crystal	theory	remark	result
R-3c Al2O3(01-12) on I4/mmm BaO2(110)	r2SCAN+rVV10	-	work of separation 1.11 J/m²; shortest distance across 1.84 Å; interface dipole 2.70 eV
NdPt2(111) [Fd-3m]/BN(0001) [P63/mmc] interface	r2SCAN+rVV10	this method failed a lab check: work of separation	work of separation 0.591 J/m²
ZrO2(100) [Pca21] contacted by LaSb(100) [Fm-3m]	r2SCAN+rVV10 with HSE06 band edges	this method failed a lab check: a barrier's change between two metals on one substrate	electron barrier 1.27 eV; hole barrier 4.23 eV
ThP(100) [Fm-3m]/AlF3(11-20) [R-3c] interface	r2SCAN+rVV10	-	shortest distance across 2.39 Å; interface dipole -2.25 eV
P-4m2 Si3Ge(110) [diamond structure (100)] on I4mm Pb2ZrTiO6(100) [perovskite (110)], fit 2	r2SCAN+rVV10	-	shortest distance across 1.63 Å
BaB2Se6(001) [Cmce]/Cu2GeSe3(010) [Cc] interface	r2SCAN+rVV10	-	work of separation 0.245 J/m²; shortest distance across 3.41 Å; interface dipole 0.0265 eV
Na(100) [Im-3m]/Ti2C(100) [Fd-3m] interface	r2SCAN+rVV10	-	work of separation 0.904 J/m²; shortest distance across 2.45 Å; contact potential -1.13 eV
2D heterostructure ScOBr/CdPSe3	r2SCAN+rVV10 with HSE06 band edges	-	electron barrier from the lower sheet into the upper 0.573 eV